Calculated properties

In4PAs2Sb(100) (I-42m), film thickness 12.3 Å; r²SCAN (remark: doubtful); E_vac − E_F: 4.63 eV
Ir2SrSi2(100) (P4/nmm), film thickness 4.1 Å; r²SCAN; E_vac − E_F: 3.52 eV
CoTa8(110) (I4/mmm), film thickness 13.5 Å; HSE06; E_vac − E_F: 4.95 eV
Pt4Cu3Al (C2/m), (100) surface, 5.9 Å film; PBEsol; E_vac − E_F: 5.18 eV
Pd4TaMg3(110) (P4/mmm), film thickness 4.1 Å; HSE06; E_vac − E_F: 3.95 eV
NiInSb(110) (F-43m), film thickness 10.9 Å; LDA; E_vac − E_F: 4.52 eV
Ru5Ti4Si(101) (P4/mmm), film thickness 11.9 Å; PBEsol; E_vac − E_F: 3.75 eV
PtCe(110) (Cmcm), film thickness 7.2 Å; PBEsol; E_vac − E_F: 2.39 eV
Fe4ZnGa (C2/m), (110) surface, 3.5 Å film; HSE06; E_vac − E_F: 3.46 eV
La2Sr(10-11) (P-3m1), film thickness 12.4 Å; vdW-DF-C09; E_vac − E_F: 1.69 eV
Al2NiPt(110) (Fm-3m), film thickness 8.4 Å; HSE06; E_vac − E_F: 4.87 eV
ReCaBa2O6(100) (I4/m), film thickness 8.8 Å; optB88-vdW; E_vac − E_F: 3.23 eV
Rh2ZnGe (P4/mmm), (110) surface, 6.4 Å film; LDA; E_vac − E_F: 4.99 eV
AuCu2Sn3 (P-3m1), (10-10) surface, 7.3 Å film; PBEsol; E_vac − E_F: 4.27 eV
IrIn2O6 (Pnnm), (001) surface, 8.7 Å film; HSE06; E_vac − E_F: 5.38 eV
Pt5Co, film, in (110) orientation,, ≈8-Å-thick layer, film plane {100} in the underlying cubic frame; PBEsol; E_vac − E_F: 5.58 eV
TiV2Se6, neutral V vacancy in a sheet, 27-atom cell; r²SCAN; E_vac − E_F: 5.78 eV
GaZnAg3Mg(100) (P21/m), film thickness 14.8 Å; PBEsol; E_vac − E_F: 4.13 eV
Ir3Mo(10-10) (P63/mmc), film thickness 14.2 Å; N12; E_vac − E_F: 4.60 eV
MoNb2HfC4(010) (C2/m), film thickness 4.7 Å; r²SCAN; E_vac − E_F: 3.93 eV
FeMnBaP2, film, in (100) orientation,, thickness: approx. 8 Å; PBEsol; E_vac − E_F: 3.73 eV
Sn2CuCo(11-20) (P-6m2), film thickness 6.0 Å; HSE06 (remark: doubtful); E_vac − E_F: 4.15 eV
MoTiN(110) (I41md), film thickness 7.4 Å; PBEsol; E_vac − E_F: 3.56 eV
SnIn2Au4Sb(100) (I4/mmm), film thickness 11.2 Å; HISS; E_vac − E_F: 4.31 eV
HfZrBi (I4mm), (100) surface, 11.2 Å film; HSEsol+SOC; E_vac − E_F: 3.77 eV
Zn2Au2Ti(110) (Cmcm), film thickness 8.2 Å; vdW-DF-cx; E_vac − E_F: 3.91 eV
GaIr2YCa(010) (Imm2), film thickness 8.6 Å; r2SCAN+D3(BJ); E_vac − E_F: 3.48 eV
Ca2Cu3Ge (P63/mmc), (10-10) surface, 4.6 Å film; r²SCAN; E_vac − E_F: 2.70 eV
Sn4Co(110) (Ccce), film thickness 10.9 Å; LDA; E_vac − E_F: 4.42 eV
Ir3Mg2Sb(10-10) (P-3m1), film thickness 11.5 Å; r2SCAN+SOC; E_vac − E_F: 4.12 eV
PtPdGe(100) (I-4m2), film thickness 7.9 Å; HSE06; E_vac − E_F: 4.92 eV
Pd3Eu(111) (Pm-3m), film thickness 9.5 Å; HSE06; E_vac − E_F: 3.37 eV